Ba4In2O (I41/amd), (001) surface, 15.2 Å film
functional: HISS
calculated E_gap: 0.00 eV

MoCoNi2 (I4/mmm, no. 139), point defect Co_Ni (q = 0), 36-atom cell, μ_i = μ_i(pure element)
functional: MACE-MPA-0 (machine-learned potential)
E_f: 0.07 eV